Within r²SCAN, RhPt2 (P-3m1) (+2.25% biaxial strain in the (0001) plane) is found to have a density of states within about 0.2 eV of the Fermi energy of 1.776 states/eV per atom and a mean Fermi speed of 3.663 10⁵ m/s.
Within PBE, NiAs-type PtSb (P63/mmc) (+2% biaxial strain in the (11-20) plane) is found to have a lowest zone-center optical phonon frequency (negative if imaginary) of 43.28 cm-1.